DFT results

Ba3Ag4Sn2 (C2/m), (010)-oriented surface, 4.8 Å film by LDA (remark: doubtful: it includes the strain energy of another functional's geometry) => surface formation energy 0.84 J m⁻²
Ba2Bi2O2Te3 (C2/m), (010)-oriented surface, 6.5 Å film by SevenNet-0 (machine-learned potential) => surface formation energy 0.37 J m⁻²
MgZn2Se3 (I-4m2), (100)-oriented surface, 10.1 Å film by PBEsol+D3 (remark: doubtful: it includes the strain energy of another functional's geometry) => surface formation energy 0.67 J m⁻²
Ti3Ga2N (P4132), (001)-oriented surface, 6.8 Å film by r²SCAN+rVV10 (remark: doubtful: it includes the strain energy of another functional's geometry) => surface formation energy 2.40 J m⁻²
palladium trifluoride (PdF3) (P321), (10-10)-oriented surface, 10.9 Å film by HSE (remark: doubtful: it includes the strain energy of another functional's geometry) => surface formation energy 0.13 J m⁻²
Zr6CuAs2 (P-62m), (10-10)-oriented surface, 19.2 Å film by GGA-PBEsol => surface formation energy 1.82 J m⁻²
Mg2CdZnSe4 (I-42m), (100)-oriented surface, 5.9 Å film by WC (remark: doubtful: it includes the strain energy of another functional's geometry) => surface formation energy 1.11 J m⁻²
RhPdZnGa (F-43m), (110) surface, 12.7 Å film by r²SCAN => surface formation energy 1.34 J m⁻²
CsK2Cl3 (Immm), (010)-oriented surface, 6.6 Å film by r²SCAN => surface formation energy 0.11 J m⁻²
BaHOCl (Pnma), (010)-oriented surface, 7.1 Å film by vdW-DF-cx (remark: doubtful: it includes the strain energy of another functional's geometry) => surface formation energy 0.47 J m⁻²
Ca5Ga (P4/mmm), (110)-oriented surface, 10.6 Å film by HSE (remark: doubtful: it includes the strain energy of another functional's geometry) => surface formation energy 0.49 J m⁻²
In2TeMoO8 (Cmmm), (010) surface, 10.4 Å film by r²SCAN+SOC => surface formation energy 0.48 J m⁻²
Ru3Co2Cu (Amm2), (010)-oriented surface, 7.9 Å film by r²SCAN (remark: doubtful: it includes the strain energy of another functional's geometry) => surface formation energy 2.61 J m⁻²
SrGeF (R-3m), (11-20) surface, 6.1 Å film by GGA-PBEsol => surface formation energy 0.70 J m⁻²
CaCuAl (Pnma), (100)-oriented surface, 14.0 Å film by HSE (remark: doubtful: it includes the strain energy of another functional's geometry) => surface formation energy 1.06 J m⁻²
VMn2Co (Fm-3m), (110)-oriented surface, 4.0 Å film by MS-PBEl (remark: doubtful: it includes the strain energy of another functional's geometry) => surface formation energy 2.26 J m⁻²
La3Au2As4 (C2/m), (110)-oriented surface, 7.9 Å film by r²SCAN => surface formation energy 0.81 J m⁻²
Ag4In (R-3m), (10-11)-oriented surface, 7.7 Å film by HSEsol (remark: doubtful: it includes the strain energy of another functional's geometry) => surface formation energy 0.79 J m⁻²
Sc4InAl (P-6m2), (11-20)-oriented surface, 9.8 Å film by HSE (remark: doubtful: it includes the strain energy of another functional's geometry) => surface formation energy 1.23 J m⁻²
PtGeTe (Pca21), (100) surface, 12.5 Å film by TPSS (remark: doubtful: it includes the strain energy of another functional's geometry) => surface formation energy 0.89 J m⁻²
YBiO4 (C2/c), (010) surface, 5.5 Å film by GGA-PBEsol => surface formation energy 1.38 J m⁻²
Fe3CoNi (P4mm), (110)-oriented surface, 6.9 Å film by r²SCAN (remark: doubtful: it includes the strain energy of another functional's geometry) => surface formation energy 2.36 J m⁻²
KGeF2Cl (P21/m), (010) surface, 5.9 Å film by GGA-PBEsol => surface formation energy 0.13 J m⁻²
LaFe (R-3m), (11-20)-oriented surface, 7.9 Å film by HSEsol (remark: doubtful: it includes the strain energy of another functional's geometry) => surface formation energy 1.00 J m⁻²